clean Mo(110), full inhibitor layer of benzenethiol (bound by PhSH → C6H5* + S* + ½ H2), 1.54 nm² cell, 2.0 molecules per nm² by r2SCAN+rVV10 (remark: the first product reacted further; this form may be reached only by further steps) -> mean d(C-Mo) of the bonds to the surface 2.34 Å, mean charge of a molecule's largest adsorbed fragment from Bader analysis -1.37 e, shift in the slab cell's dipole moment on inhibitor coverage, relative to the uninhibited surface (positive end towards vacuum counted as positive) 0.65 e Å